Simulation summary

Crystal	Space group	System	Theory	Remark	Result
AuAg2In	I-4m2	Cd substituting for In, 1 in 8	DFT (r2SCAN)	-	⟨d⟩ from the doped site to its 12 NNs 2.951 Å; lattice volume change on a per-atom basis -0.266 %
In	I4/mmm	As substituting for In, 1 in 32	DFT-PBEsol	-	⟨d⟩ from the doped site to its 12 NNs 3.242 Å; lattice volume change on a per-atom basis -0.834 %
L12-ordered Fe3Pt	-	Hf-for-Fe substitution, 1-in-24 replacement	DFT (r2SCAN)	-	⟨d⟩ from the doped site to its 12 NNs 2.774 Å; lattice volume change on a per-atom basis 2.009 %
L12 VPt3	-	Mg-for-Pt substitution, with 16.7% magnesium	DFT-PBEsol	-	⟨d⟩ from the doped site to its 12 NNs 2.748 Å; lattice volume change on a per-atom basis 1.210 %
L12 PdCu3	-	As-for-Cu substitution, with 16.7% arsenic	DFT (r2SCAN)	-	⟨d⟩ from the doped site to its 12 NNs 2.635 Å; lattice volume change on a per-atom basis 4.431 %
gamma′-trinickel aluminide	-	Pb-for-Ni substitution, with 16.7% lead	DFT (r2SCAN)	-	⟨d⟩ from the doped site to its 12 NNs 2.662 Å; lattice volume change on a per-atom basis 16.00 %
orthorhombic Ba-Ag-Ga compound Ba2AgGa3	Fmmm	Hf-for-Ba substitution (next to 2 Ag and 10 Ga), 1-in-8 replacement	DFT (r2SCAN)	-	⟨d⟩ from the doped site to its 12 NNs 3.021 Å; lattice volume change on a per-atom basis -10.06 %
ThSi2-type yttrium disilicide	I41/amd	Ta-for-Y substitution, with 5.56% tantalum	DFT (r2SCAN)	-	⟨d⟩ from the doped site to its 12 NNs 2.869 Å; lattice volume change on a per-atom basis -0.892 %
tetragonal sodium palladium thallium fluoride NaPdTl2F6	I4/mmm	Ge-for-Tl substitution, 1-in-6 replacement	DFT (r2SCAN)	doubtful: the result may have an error that comes from the set-up or the analysis	⟨d⟩ from the doped site to its 12 NNs 2.941 Å
cubic perovskite strontium metasilicate	-	Ta-for-Sr substitution, 1-in-7 replacement	DFT (r2SCAN)	-	⟨d⟩ from the doped site to its 12 NNs 2.532 Å; lattice volume change on a per-atom basis 1.914 %
orthorhombic Sr-Mg compound Sr4Mg3	Cmmm	Cu-for-Mg substitution, 1-in-12 replacement	DFT (r2SCAN)	doubtful: the cells may differ in a second way, such as a distortion that only some of them made, so their differences needn't come from the stated change	⟨d⟩ from the doped site to its 12 NNs 3.786 Å
Sc4CuC2Sb	P-6m2	Ge substituting for Sb, 1 in 4	DFT (r2SCAN)	doubtful: the cells may differ in a second way, such as a distortion that only some of them made, so their differences needn't come from the stated change	⟨d⟩ from the doped site to its 12 NNs 3.205 Å